DFT results

Crystal; Space group; Case; Theory; Remark; Result
m-HfO2; -; defect pair of niobium incorporated on the hafnium sublattice and a vacancy on the oxygen sublattice, charge -3, spin 1, on the O site with 3 Hf at a mean 2.08 Å, about C1 symmetry, nucleus: O with 3 Hf at 2.04 to 2.24 Å and 1 Nb at 2.23 Å, 2.23 Å from the atom with the most spin; DD-PBE0 on HSE06 geometries; the ground state is unsure; "isotropic ¹⁷O hyperfine coupling a -0.32 MHz; axial ¹⁷O hyperfine coupling b (A∥ = a + 2b) -2.50 MHz; quadrupole coupling eQVzz/h of ¹⁷O -1.31 MHz; net spin on the atom (in its Voronoi cell) 0.079 electrons"
sapphire (Al2O3); -; defect pair of hafnium incorporated on the aluminum sublattice and zinc incorporated on the aluminum sublattice, charge +1, spin 1/2, about C1 symmetry, nucleus: O with 4 Al at 1.86 to 1.99 Å, 2.4 Å from the atom with the most spin; r²SCAN on HSE06 geometries; "HSE06, which gave the structure, may spread the hole too far; in a test radical the isotropic part was over 25% off the all-electron value"; "isotropic ¹⁷O hyperfine coupling a -13.8 MHz; axial ¹⁷O hyperfine coupling b (A∥ = a + 2b) -13.3 MHz"
ordered Hf0.5Zr0.5O2; Pc, #7; defect pair of carbon incorporated on the oxygen sublattice and titanium incorporated on the hafnium sublattice, polar orthorhombic phase, Hf and Zr in alternate (001) planes, charge -1, spin 1/2, on the O site with 2 Hf and 1 Zr at a mean 2.11 Å, about C1 symmetry, nucleus: O with 1 Hf at 2.07 Å, 2 Zr at 2.08 to 2.19 Å and 1 Ti at 2.42 Å, 2.79 Å from the atom with the most spin; DD-PBE0 on HSE06 geometries; this charge is never the stable one; "isotropic ¹⁷O hyperfine coupling a -20.0 MHz; axial ¹⁷O hyperfine coupling b (A∥ = a + 2b) -4.63 MHz; quadrupole coupling eQVzz/h of ¹⁷O -1.38 MHz; net spin on the atom (in its Voronoi cell) 0.034 electrons"
monoclinic ZrO2; P21/c, #14; defect pair of germanium incorporated on the zirconium sublattice and lanthanum incorporated on the zirconium sublattice, charge 0, spin 1/2, about C1 symmetry, nucleus: O with 3 Zr at 2.06 to 2.14 Å, 2.7 Å from the atom with the most spin; PBEsol on HSE06 geometries; a lower, rearranged state exists; "isotropic ¹⁷O hyperfine coupling a -3.58 MHz; axial ¹⁷O hyperfine coupling b (A∥ = a + 2b) -5.02 MHz; quadrupole coupling eQVzz/h of ¹⁷O -0.37 MHz; net spin on the atom (in its Voronoi cell) 0.031 electrons"
rock-salt MgO; -; defect pair of scandium incorporated on the magnesium sublattice and scandium incorporated on the magnesium sublattice, charge 0, spin 1, about D2h symmetry, nucleus: O with 4 Mg at 2.00 to 2.15 Å and 2 Sc at 2.17 Å, 2.17 Å from the atom with the most spin, mean of 2 alike; DD-PBE0 on HSE06 geometries; -; "isotropic ¹⁷O hyperfine coupling a 1.57 MHz; axial ¹⁷O hyperfine coupling b (A∥ = a + 2b) 2.15 MHz; quadrupole coupling eQVzz/h of ¹⁷O 0.92 MHz; net spin on the atom (in its Voronoi cell) 0.079 electrons"
β-Ga2O3; -; lithium incorporated on the gallium sublattice, charge 0, spin 1, on the Ga site with 4 O at a mean 1.84 Å, about C1 symmetry, nucleus: O with 3 Ga at 1.85 to 1.93 Å, 2.72 Å from the atom with the most spin; r²SCAN on HSE06 geometries; in a test radical the isotropic part was over 25% off the all-electron value; "isotropic ¹⁷O hyperfine coupling a -4.70 MHz; axial ¹⁷O hyperfine coupling b (A∥ = a + 2b) -4.36 MHz"